Calculated properties

| Crystal | Symmetry | System | Method | Result |
|---|---|---|---|---|
| Sb2AgTe4 | P3m1 | - | r²SCAN+rVV10 | density of states within about 0.2 eV of the Fermi energy 0.446 states/eV per atom |
| ZrCo3Ge2Si2 | Pm | - | PBEsol | density of states within about 0.2 eV of the Fermi energy 0.687 states/eV per atom |
| AgAl3 | P6_3/mmc | - | r2SCAN | density of states within about 0.2 eV of the Fermi energy 0.409 states/eV per atom |
| simple cubic Bi | - | - | PBEsol+D3(BJ) | density of states within about 0.2 eV of the Fermi energy 0.509 states/eV per atom; mean carrier speed at the Fermi energy 17.84 10⁵ m/s |
| TaIr2 | Fd-3m | cell parameters taken from TaCo2 | r2SCAN | density of states within about 0.2 eV of the Fermi energy 0.830 states/eV per atom; G_VRH 288.8 GPa; E_VRH 768.8 GPa; elastic constant C11 1049 GPa; elastic constant C12 614.1 GPa; elastic constant C44 349.0 GPa |
| Co2ZnSn4 | R-3m | - | WC | density of states within about 0.2 eV of the Fermi energy 0.510 states/eV per atom |
| MoFeCoGe | F-43m | - | PBEsol | density of states within about 0.2 eV of the Fermi energy 0.788 states/eV per atom; mean carrier speed at the Fermi energy 2.517 10⁵ m/s; spin polarisation in the vicinity of the Fermi level 38.40 %; G_VRH 65.57 GPa; E_VRH 180.4 GPa; elastic constant C11 288.3 GPa |
| BaLa2O2 | I4/mmm | +1% biaxial strain in the (110) plane | PBEsol | density of states within about 0.2 eV of the Fermi energy 1.081 states/eV per atom; E(ε) − E(0) 0.898 meV per atom; average in-plane stress (tensile positive) 0.567 GPa |